P-type conduction in trigonal HgAs2O6 (P-31m, no. 162) was studied in HSE06 + SOC, where its Seebeck coefficient at 900 K (doping 1e+18 per cm³) equals 825 μV/K, its Seebeck coefficient at 900 K (doping 1e+19 per cm³) equals 627 μV/K, its Seebeck coefficient at 900 K (doping 1e+20 per cm³) equals 428 μV/K and its Seebeck coefficient at 900 K (doping 1e+21 per cm³) equals 229 μV/K.
Within r²SCAN + SOC, holes in Ba2SrIn2As4 (C2/m) (remark: The undoped crystal's own electrons and holes change the coefficient by 10 μV/K or more up to 10¹⁸ per cm³ at 600 K and up to 10¹⁹ at 900 K, and the second set's often at heavier doping and lower temperature too. Those values, of which some even have their sign reversed, hang on the gap, and on giving electrons and holes the same relaxation time. r2SCAN usually makes a gap too narrow. HSE06 gives these bands a gap of 0.73 eV) is found to have a Seebeck coefficient at 900 K (doping 1e+18 per cm³) of -110 μV/K, a Seebeck coefficient at 900 K (doping 1e+19 per cm³) of 141 μV/K, a Seebeck coefficient at 900 K (doping 1e+20 per cm³) of 258 μV/K and a Seebeck coefficient at 900 K (doping 1e+21 per cm³) of 100 μV/K.
Within HSE06 + SOC, p-type conduction in tetragonal lanthanum tantalum oxide (LaTaO4) (I41/a, no. 88) is found to have a Seebeck coefficient at 900 K (doping 1e+18 per cm³) of 860 μV/K, a Seebeck coefficient at 900 K (doping 1e+19 per cm³) of 662 μV/K, a Seebeck coefficient at 900 K (doping 1e+20 per cm³) of 464 μV/K and a Seebeck coefficient at 900 K (doping 1e+21 per cm³) of 265 μV/K.
P-type conduction in rhombohedral barium hafnium oxide (Ba4HfO6) (R-3c, no. 167) was studied in r²SCAN + SOC, where its Seebeck coefficient at 900 K (doping 1e+18 per cm³) equals 768 μV/K, its Seebeck coefficient at 900 K (doping 1e+19 per cm³) equals 570 μV/K, its Seebeck coefficient at 900 K (doping 1e+20 per cm³) equals 374 μV/K and its Seebeck coefficient at 900 K (doping 1e+21 per cm³) equals 191 μV/K.
Conduction electrons in MgAgAs-type ErPdSb was studied in r²SCAN + SOC (remark: The undoped crystal's own electrons and holes change the coefficient by 10 μV/K or more up to 10¹⁸ per cm³ at 300 K, up to 10²⁰ at 600 K and up to 10²⁰ at 900 K, and the second set's often at heavier doping and lower temperature too. Those values, of which some even have their sign reversed, hang on the gap, and on giving electrons and holes the same relaxation time. In the DFT code and without spin-orbit coupling, HSE06 gives these bands a gap of 0.43 eV), where its Seebeck coefficient at 900 K (doping 1e+18 per cm³) equals 16 μV/K, its Seebeck coefficient at 900 K (doping 1e+19 per cm³) equals -21 μV/K, its Seebeck coefficient at 900 K (doping 1e+20 per cm³) equals -227 μV/K and its Seebeck coefficient at 900 K (doping 1e+21 per cm³) equals -132 μV/K.
Within HSE06 + SOC, p-type conduction in triclinic C18H15AgN4O4 (P-1, no. 2) (remark: The holes are so heavy that they may hop rather than move in bands, which the calculation assumes) is found to have a Seebeck coefficient at 900 K (doping 1e+18 per cm³) of 733 μV/K, a Seebeck coefficient at 900 K (doping 1e+19 per cm³) of 535 μV/K, a Seebeck coefficient at 900 K (doping 1e+20 per cm³) of 335 μV/K and a Seebeck coefficient at 900 K (doping 1e+21 per cm³) of 126 μV/K.
Within r²SCAN + SOC, conduction electrons in orthorhombic Ca2(CO3)F2 (Pbcn, no. 60) is found to have a Seebeck coefficient at 900 K (doping 1e+18 per cm³) of -809 μV/K, a Seebeck coefficient at 900 K (doping 1e+19 per cm³) of -611 μV/K, a Seebeck coefficient at 900 K (doping 1e+20 per cm³) of -412 μV/K and a Seebeck coefficient at 900 K (doping 1e+21 per cm³) of -210 μV/K.
Holes in PtGa (P213) was studied in r²SCAN + SOC (remark: The undoped crystal's own electrons and holes change the coefficient by 10 μV/K or more up to 10²¹ per cm³ at 300 K, up to 10²¹ at 600 K and up to 10²¹ at 900 K, and the second set's often at heavier doping and lower temperature too. Those values hang on the overlap, and on giving electrons and holes the same relaxation time. HSE06 gives these bands no gap), where its Seebeck coefficient at 900 K (doping 1e+18 per cm³) equals 36 μV/K, its Seebeck coefficient at 900 K (doping 1e+19 per cm³) equals 36 μV/K, its Seebeck coefficient at 900 K (doping 1e+20 per cm³) equals 36 μV/K and its Seebeck coefficient at 900 K (doping 1e+21 per cm³) equals 40 μV/K.